Calculated properties

According to r2SCAN meta-GGA, a (110) slab of Ta-W-Mo compound TaW5Mo4 (space group P4/mmm) (slab thickness = 4.5 Å) has a nearest-neighbor distance averaged over all atoms of 2.570 Å, a distance between the top and bottom atomic planes of the slab of 2.255 Å and a min. internuclear distance of 2.553 Å.
At the DFT (PBEsol) level, a (10-10) film of Mn2AlO6 (about 8 Å thick (on the ordered crystal's own axes), with Fe for the outermost Mn) shows a nearest-neighbor distance averaged over all atoms of 1.782 Å, a thickness between the outermost atoms of 6.957 Å and a substituent–host NN distance in the slab of 1.704 Å.
According to DFT (PBEsol), a thin film exposing the (311) face of ytterbium trialuminide (YbAl3) (thickness ≈ 8 Å, Ga substituted for the outermost Al) has a nearest-neighbor distance averaged over all atoms of 2.757 Å, a thickness between the outermost atoms of 6.746 Å and a substituent–host NN distance in the slab of 2.655 Å.
At the r2SCAN meta-GGA level, the Nb2WCN2 (11-20) surface (space group P-6m2) (slab thickness = 7.3 Å) shows a nearest-neighbor distance averaged over all atoms of 2.118 Å, a distance between the top and bottom atomic planes of the slab of 5.824 Å and a min. internuclear distance of 1.985 Å.
According to r2SCAN meta-GGA, a (110) slab of Ti-W compound Ti2W (space group I4/mmm) (slab thickness = 11.3 Å) has a nearest-neighbor distance averaged over all atoms of 2.625 Å, a distance between the top and bottom atomic planes of the slab of 8.928 Å and a min. internuclear distance of 2.570 Å.
At the r2SCAN meta-GGA level, the (001) surface of Ta2PtPd4 (space group C2/m) (12.6 Å film) shows a nearest-neighbor distance averaged over all atoms of 2.693 Å, a distance between the top and bottom atomic planes of the slab of 11.68 Å and a min. internuclear distance of 2.653 Å.
According to HSE06 hybrid DFT, the Rb2GeClBr3 (100) surface (space group Immm) (slab thickness = 7.8 Å) has a nearest-neighbor distance averaged over all atoms of 2.908 Å, a distance between the top and bottom atomic planes of the slab of 5.322 Å and a min. internuclear distance of 2.493 Å.
At the r2SCAN meta-GGA level, a (100) slab of Zr-In compound ZrIn3 (space group I4/mmm) (slab thickness = 8.4 Å) shows a nearest-neighbor distance averaged over all atoms of 3.023 Å, a distance between the top and bottom atomic planes of the slab of 6.662 Å and a min. internuclear distance of 2.987 Å.
According to DFT (PBEsol), a thin film exposing the (110) face of Ru-Co-Al compound RuCo2Al (thickness ≈ 8 Å, Ti substituted for the outermost Al) has a nearest-neighbor distance averaged over all atoms of 2.448 Å, a thickness between the outermost atoms of 6.362 Å and a substituent–host NN distance in the slab of 2.550 Å.
At the r2SCAN meta-GGA level, the LaIrGeN (100) surface (space group P4/nmm) (slab thickness = 6.0 Å) shows a nearest-neighbor distance averaged over all atoms of 2.122 Å, a distance between the top and bottom atomic planes of the slab of 4.569 Å and a min. internuclear distance of 1.907 Å.
According to r2SCAN meta-GGA, a (100) slab of Pd-Cu-Al compound Pd2CuAl (space group I4/mmm) (slab thickness = 8.0 Å) has a nearest-neighbor distance averaged over all atoms of 2.579 Å, a distance between the top and bottom atomic planes of the slab of 6.023 Å and a min. internuclear distance of 2.558 Å.
According to DFT (PBEsol), a (11-20) slab of NaSmTe2 (sodium samarium telluride) (space group R-3m) (slab thickness = 4.5 Å) has a nearest-neighbor distance averaged over all atoms of 3.017 Å, a distance between the top and bottom atomic planes of the slab of 2.617 Å and a min. internuclear distance of 2.990 Å.
At the r2SCAN meta-GGA level, a (100) slab of FrAgF5 (francium silver fluoride) (space group C2/m) (slab thickness = 4.4 Å) shows a nearest-neighbor distance averaged over all atoms of 2.132 Å, a distance between the top and bottom atomic planes of the slab of 2.607 Å and a min. internuclear distance of 1.912 Å.
At the r2SCAN meta-GGA level, the In2GeSTe2 (110) surface (space group I4mm) (slab thickness = 5.9 Å) shows a nearest-neighbor distance averaged over all atoms of 2.694 Å, a distance between the top and bottom atomic planes of the slab of 3.593 Å and a min. internuclear distance of 2.435 Å.
According to DFT (PBEsol), a thin film exposing the (101) face of EuAgSeF (thickness ≈ 11 Å, S substituted for the outermost Se) has a nearest-neighbor distance averaged over all atoms of 2.520 Å, a thickness between the outermost atoms of 10.43 Å and a substituent–host NN distance in the slab of 2.475 Å.
According to r2SCAN meta-GGA, a (110) slab of Ti-Mo-Co compound Ti3Mo2Co (space group P4/mmm) (slab thickness = 8.7 Å) (remark: doubtful) has a nearest-neighbor distance averaged over all atoms of 2.576 Å, a distance between the top and bottom atomic planes of the slab of 6.535 Å and a min. internuclear distance of 2.444 Å.
According to DFT (PBEsol), a (010) slab of Fe-Co-Pd compound FeCo3Pd3 (space group Imm2) (slab thickness = 3.5 Å) has a nearest-neighbor distance averaged over all atoms of 2.424 Å, a distance between the top and bottom atomic planes of the slab of 2.600 Å and a min. internuclear distance of 2.292 Å.
At the HSE06 hybrid DFT level, the YGe2NbO6 (010) surface (space group Amm2) (slab thickness = 9.3 Å) shows a nearest-neighbor distance averaged over all atoms of 1.891 Å, a distance between the top and bottom atomic planes of the slab of 8.817 Å and a min. internuclear distance of 1.714 Å.
At the r2SCAN meta-GGA level, the rhombohedral trinickel diselenide (10-10) surface (slab thickness = 10.3 Å) shows a nearest-neighbor distance averaged over all atoms of 2.278 Å, a distance between the top and bottom atomic planes of the slab of 9.316 Å and a min. internuclear distance of 2.190 Å.
At the r2SCAN meta-GGA level, the Nb6CN2 (10-10) surface (space group P-31m) (slab thickness = 13.8 Å) shows a nearest-neighbor distance averaged over all atoms of 2.126 Å, a distance between the top and bottom atomic planes of the slab of 12.31 Å and a min. internuclear distance of 2.000 Å.
At the HSE06 hybrid DFT level, a (100) slab of BaMg2As2 (barium magnesium arsenide) (space group I4/mmm) (slab thickness = 4.3 Å) shows a nearest-neighbor distance averaged over all atoms of 2.696 Å, a distance between the top and bottom atomic planes of the slab of 3.705 Å and a min. internuclear distance of 2.565 Å.
According to r2SCAN meta-GGA, a (001) slab of Sc4TiSb5 (scandium titanium antimonide) (space group I4/mmm) (slab thickness = 14.4 Å) has a nearest-neighbor distance averaged over all atoms of 2.864 Å, a distance between the top and bottom atomic planes of the slab of 11.87 Å and a min. internuclear distance of 2.786 Å.
At the HSE06 hybrid DFT level, a (110) slab of Cs2NaCrF6 (cesium sodium chromium fluoride) (space group Fm-3m) (slab thickness = 12.2 Å) shows a nearest-neighbor distance averaged over all atoms of 2.164 Å, a distance between the top and bottom atomic planes of the slab of 11.71 Å and a min. internuclear distance of 1.864 Å.
According to HSE06 hybrid DFT, the CsOsNO3 (010) surface (space group Pnma) (slab thickness = 3.6 Å) has a nearest-neighbor distance averaged over all atoms of 1.903 Å, a distance between the top and bottom atomic planes of the slab of 2.789 Å and a min. internuclear distance of 1.668 Å.